Compound	Space group	Case	Functional	Result
FePtPdNi	I-4m2	(100) surface, 5.7 Å film	PBEsol	net spin moment 1.20 μB per atom
Sr5Mg	R32	-	PBEsol	N(E) within ~0.2 eV of EF 1.226 states/eV per atom